amorphous SiO2 with 4.1 OH per nm², reaction [C2H3O2]* + WCl5 → Cl* + [C2H3O2]WCl4 at a full inhibitor layer of acetic acid (bound by AcOH + OH* → C2H3O2* + H2O; 3.4 per nm²), 1.45 nm² cell, gas at 10 Pa
functional: transition-state theory on HSE06-D3(BJ)//r²SCAN+rVV10
remark: not checked against measurements; an unconfirmed saddle; one patch of a glass that a learned potential made; the slab has a lower form; with estimated vibrations
log10 of the net turnover frequency in s⁻¹ at 250 °C, neglecting competing reactions: -6.5
log10 of the net turnover frequency in s⁻¹ at 400 °C, neglecting competing reactions: -5.2
log10 of the net turnover frequency in s⁻¹ at 550 °C, neglecting competing reactions: -4.2

clean ruthenium (0001) surface, reaction Ru(tmm)(CO)3 → Ru(tmm)(CO)2* + CO* (Ru(tmm)(CO)3 = tricarbonyl(trimethylenemethane)ruthenium) at a full inhibitor layer of ethanol (bound by EtOH → C2H5O* + ½ H2; 5.7 per nm²), less one molecule per cell,, lateral cell area 1.57 nm², under 10 Pa of gas
functional: transition-state theory on optB88-vdW//r²SCAN+rVV10
remark: not checked against measurements; from a constrained structure, not a true saddle; the inhibitors move aside, over an unknown barrier; the rate leaves out the wait in a deeper state, so may be far too fast; the top may be a constrained point on the way into the layer; with estimated vibrations
log10 of the net turnover frequency in s⁻¹ at 150 °C, neglecting competing reactions: -3.7
log10 of the net turnover frequency in s⁻¹ at 250 °C, neglecting competing reactions: -3.3
log10 of the net turnover frequency in s⁻¹ at 350 °C, neglecting competing reactions: -3.5

NH<sub>2</sub>/NH-terminated amorphous Si<sub>3</sub>N<sub>4</sub> (4.3 NH<sub>2</sub>/nm², 4.3 NH/nm²), reaction Ru(chd)(CO)3 → Ru(chd)(CO)2* + CO (Ru(chd)(CO)3 = tricarbonyl(1,3-cyclohexadiene)ruthenium) at a full inhibitor layer of acetylacetone (enol) (bound by Hacac + NH2* → C5H7O2* + NH3; 3.4 per nm²), less one molecule per cell,, lateral cell area 1.16 nm², under 10 Pa of gas
functional: transition-state theory on r²SCAN+rVV10
remark: not checked against measurements; a lower path may exist; from a constrained structure, not a true saddle; its edge-sharing tetrahedra may be unusually reactive; one patch of a glass that a learned potential made; the slab has a lower form; with estimated vibrations
log10 of the net turnover frequency in s⁻¹ at 150 °C, neglecting competing reactions: -21.1
log10 of the net turnover frequency in s⁻¹ at 250 °C, neglecting competing reactions: -17.2
log10 of the net turnover frequency in s⁻¹ at 350 °C, neglecting competing reactions: -14.5

bare amorphous HfO2, reaction [C2H6N]* + HfCl4 → Cl* + [C2H6N]HfCl3* at a full inhibitor layer of (dimethylamino)trimethylsilane (bound by SiMe3(NMe2) → SiC3H9* + C2H6N*; 0.8 per nm²), 1.19 nm² cell, gas at 10 Pa
functional: transition-state theory on r²SCAN+rVV10
remark: not checked against measurements; a higher saddle may lie on the way; an upper limit; in the adsorbed product the ligand only bridges to the surface; one patch of a glass that a learned potential made; other bonds change too; with estimated vibrations
log10 of the net turnover frequency in s⁻¹ at 150 °C, neglecting competing reactions: 4.2
log10 of the net turnover frequency in s⁻¹ at 250 °C, neglecting competing reactions: 4.1
log10 of the net turnover frequency in s⁻¹ at 350 °C, neglecting competing reactions: 4.1

a-Al<sub>2</sub>O<sub>3</sub> slab with 7.2 surface OH per nm², reaction MoCl5 → MoCl4* + Cl* at a full inhibitor layer of butylsilane (bound by SiH3(nBu) + H* → SiC4H11* + H2; 2.7 per nm²), less one molecule per cell,, lateral cell area 1.11 nm², under 10 Pa of gas
functional: transition-state theory on rev-vdW-DF2//r²SCAN+rVV10
remark: not checked against measurements; from a constrained structure, not a true saddle; in the adsorbed product the ligand only bridges to the surface; one patch of a glass that a learned potential made; the constraint may raise the top; the product can fall back, so it assumes a further step that takes 1 s; the slab has a lower form; with estimated vibrations
log10 of the net turnover frequency in s⁻¹ at 250 °C, neglecting competing reactions: -5.8
log10 of the net turnover frequency in s⁻¹ at 400 °C, neglecting competing reactions: -7.6
log10 of the net turnover frequency in s⁻¹ at 550 °C, neglecting competing reactions: -8.7

clean tungsten (110) surface, reaction [C4H4S]* + Mo(CO)6 → [C4H4S]Mo(CO)5* + CO at a full inhibitor layer of thiophene (bound by thiophene → C4H4S*; 2.7 per nm²), lateral cell area 1.48 nm², under 10 Pa of gas
functional: transition-state theory on r²SCAN+rVV10
remark: not checked against measurements; from a constrained structure, not a true saddle; other bonds change too; the top may be a constrained point on the way into the layer; with estimated vibrations
log10 of the net turnover frequency in s⁻¹ at 150 °C, neglecting competing reactions: -3.3
log10 of the net turnover frequency in s⁻¹ at 250 °C, neglecting competing reactions: -3.1
log10 of the net turnover frequency in s⁻¹ at 350 °C, neglecting competing reactions: -2.9

bare TiN(100), reaction Si(nPr)(OMe)3 → C6H15O3Si* + H* (by C-H scission, with the H going to the surface's N; Si(nPr)(OMe)3 = trimethoxy(propyl)silane), 1.16 nm² cell, gas at 10 Pa
functional: transition-state theory on optB88-vdW//r²SCAN+rVV10
remark: r2SCAN+rVV10 missed its lab check on sticking probabilities; crowded by its periodic images; the product can fall back, so it assumes a further step that takes 1 s; with estimated vibrations
log10 of the net turnover frequency in s⁻¹ at 150 °C, neglecting competing reactions: -13.7
log10 of the net turnover frequency in s⁻¹ at 250 °C, neglecting competing reactions: -10.7
log10 of the net turnover frequency in s⁻¹ at 350 °C, neglecting competing reactions: -10.4
log10 of the net turnover frequency in s⁻¹ at 450 °C, neglecting competing reactions: -11.2

a-Ta<sub>2</sub>O<sub>5</sub> slab with 4.7 surface OH per nm², reaction O-H* + HfCp2Me2 → O-Hf(C5H5)Me2* + CpH (HfCp2Me2 = bis(cyclopentadienyl)dimethylhafnium), lateral cell area 1.27 nm², under 10 Pa of gas
functional: transition-state theory on optB88-vdW//r²SCAN+rVV10
remark: r2SCAN+rVV10 missed its lab check on sticking probabilities; one patch of a glass that a learned potential made; the slab has a lower form; with estimated vibrations
log10 of the net turnover frequency in s⁻¹ at 150 °C, neglecting competing reactions: -3.4
log10 of the net turnover frequency in s⁻¹ at 250 °C, neglecting competing reactions: -1.9
log10 of the net turnover frequency in s⁻¹ at 350 °C, neglecting competing reactions: -2.0
log10 of the net turnover frequency in s⁻¹ at 450 °C, neglecting competing reactions: -2.0

clean molybdenum (110) surface, reaction Hf(NMe2)4 → C8H23HfN4* + H* (by C-H scission; Hf(NMe2)4 = tetrakis(dimethylamido)hafnium) at a full inhibitor layer of 3-hexyne (bound by hexyne → C6H9* + ½ H2; 3.3 per nm²), less one molecule per cell,, lateral cell area 1.54 nm², under 10 Pa of gas
functional: transition-state theory on optB88-vdW//r²SCAN+rVV10
remark: not checked against measurements; assumes that the H is carried off; with estimated vibrations
log10 of the net turnover frequency in s⁻¹ at 150 °C, neglecting competing reactions: -2.2
log10 of the net turnover frequency in s⁻¹ at 250 °C, neglecting competing reactions: -3.0
log10 of the net turnover frequency in s⁻¹ at 350 °C, neglecting competing reactions: -3.4